Simulation summary

Formula & Case & Functional & Remark & Transition-state energy referenced to the reactants at infinite separation [eV] & E$_a$ from the adsorbed state [eV] & Change in transition-state energy due to the inhibitor (inhibited − uninhibited, most favorable site on each) [eV] & Adsorbed-product state energy with respect to the isolated reactants [eV] & Reaction energy from the separated reactants to the separated products [eV] \\
\hline
amorphous SiO2 with 4.1 OH per nm² & reaction O-H* + Hf(MeCp)2Me2 → O-Hf(MeCp)2Me* + CH4 (Hf(MeCp)2Me2 = dimethylbis(methylcyclopentadienyl)hafnium) at a full inhibitor layer of bis(dimethylamino)dimethylsilane (bound by SiMe2(NMe2)2 + H* → SiC4H12N* + C2H7N; 2.1 per nm²), less one molecule per cell,, 1.45 nm² cell & optB88-vdW//r2SCAN+rVV10 & not checked against measurements; one patch of a glass that a learned potential made; the reference layer relaxed to a lower form; the slab has a lower form & -0.33 & 0.90 & 0.45 & -2.35 & -2.37 \\